Computed values

r2SCAN+rVV10 run on strontium disulfide (010) (C2/c, monoclinic), 9.0 Å film finished: ionization energy = 4.7 eV
r2SCAN run on RaLi2SiS4 (100) (I-42m, tetragonal), 13.2 Å film finished: ionization energy = 6.1 eV
rVV10 run on BiSnSbTe4 (P2/m, monoclinic), freestanding sheet, 1 layer finished: ionization energy = 5.2 eV
HSE06 run on Au2Ag2AsF (010) (Fdd2, orthorhombic), 3.6 Å film finished: ionization energy = 5.2 eV
PBEsol run on Zn3MgS4 (010) (Cm, monoclinic), 3.8 Å film finished: ionization energy = 6.4 eV
TASK run on Mo2S2SeTe (C2/m, monoclinic), freestanding sheet, 1 layer (remark: doubtful) finished: ionization energy = 5.0 eV
HSE06 run on Mo2SSe3, Te substitutional on Se (site 2 of 3) in a sheet, 1 in 18 (remark: doubtful) finished: ionization energy = 6.1 eV
WC run on GaAl2AsSb2 (Cm), (010) surface, 8.5 Å film finished: ionization energy = 4.9 eV